Computed values

We ran r2SCAN+D3(BJ) on P2OS2 (space group Cmc21) (on the lattice of As2OS2) and found that its calculated smallest direct gap is 0.932 eV.
When copper aluminium diselenide (space group P42/m, no. 84) is calculated with DFT (LDA), the calculated smallest direct gap is 2.816 eV. In the lab, CuAlSe2 (chalcopyrite, I-42d) shows a band gap of 2.65 eV (110 K, direct).
We ran hybrid DFT (HSE06) on HgCd6Se3Te4 (space group R3m, no. 160) and found that its calculated smallest direct gap is 0.737 eV and its hole mass (harmonic mean over directions) is 0.234 m_e.
When Pb4SeS2Te (space group Pmmm, no. 47) is calculated with optB88-vdW, the calculated smallest direct gap is 0.300 eV.